DFT results

r2SCAN meta-GGA gives the (0001) surface of Nb2GaC MAX phase (P63/mmc) a surface energy of 2.4 J/m2.
r2SCAN meta-GGA gives the (01-1) surface of Sr3LaFe2Ta2O12 (P1) a surface energy of 1.1 J/m2.
r2SCAN+rVV10 predicts that the (0001) surface of HoRh3Ge7 (R-3c) has a surface energy of 1.5 J/m2.
r2SCAN meta-GGA gives a (100) slab of NaAu4In2 (I4/mcm, tetragonal) a surface energy of 0.6 J/m2.
r2SCAN meta-GGA gives a (113) slab of Sc2BiO (P4/nmm, tetragonal) (remark: perhaps lowered by a distortion) a surface energy of 0.2 J/m2.
r2SCAN meta-GGA gives a (10-10) slab of D024 TiPt3 (P63/mmc, hexagonal) a surface energy of 2.1 J/m2.
r2SCAN meta-GGA gives a (111) slab of Pd4Au3 (C2/m, monoclinic) a surface energy of 1.5 J/m2.
r2SCAN meta-GGA predicts that a (001) slab of Rb2Mn3O4 (Ibam, orthorhombic) has a surface energy of 0.4 J/m2.
r2SCAN+rVV10 gives a (110) slab of diphosphorus trisulfide (P2S3) (Pnma, orthorhombic) (remark: perhaps lowered by a distortion) a surface energy of 0.2 J/m2.
r2SCAN meta-GGA gives the (10-1) surface of Y6As5 (C2/m) a surface energy of 0.8 J/m2.
r2SCAN meta-GGA predicts that the (11-1) surface of In2Ta3Cl9 (C2/m) has a surface energy of 0.1 J/m2.
r2SCAN+rVV10 gives a (10-1) slab of Hg2Cd2TeSe3 (C2, monoclinic) a surface energy of 0.4 J/m2.
GGA-PBEsol predicts that a (310) slab of zircon-type thulium orthovanadate has a surface energy of 0.8 J/m2.
r2SCAN+rVV10 predicts that a (631) slab of Ta4Nb4Ru (I4/mmm, tetragonal) has a surface energy of 3.1 J/m2.
r2SCAN meta-GGA gives the (001) surface of MgFeGaO4 (P4122) a surface energy of 1.5 J/m2.
GGA-PBEsol predicts that a (0001) slab of Cu2HfGa (P63/mmc, hexagonal) has a surface energy of 2.1 J/m2.
r2SCAN meta-GGA gives the (10-11) surface of Al3O3(PO4) (R3m) (remark: may be polar) a surface energy of 2.0 J/m2.
GGA-PBEsol predicts that a (111) slab of Ca2Au3Ga2 (Cmcm, orthorhombic) has a surface energy of 0.9 J/m2.
r2SCAN meta-GGA gives the (21-30) surface of SrIn2P2 (P63/mmc) a surface energy of 0.8 J/m2.
r2SCAN meta-GGA gives a (10-12) slab of HfBe2 (P6/mmm, hexagonal) a surface energy of 2.5 J/m2.
r2SCAN meta-GGA gives a (110) slab of La2Pt3Ge (Pmm2, orthorhombic) a surface energy of 1.0 J/m2.
r2SCAN+rVV10 gives a (110) slab of double perovskite Ba2ZnMoO6 a surface energy of 1.1 J/m2.
r2SCAN+rVV10 predicts that the (021) surface of P4S3 (Pnma) has a surface energy of 0.2 J/m2.
r2SCAN meta-GGA gives a (001) slab of YNiSi2 (Cmcm, orthorhombic) (no spin) a surface energy of 1.5 J/m2.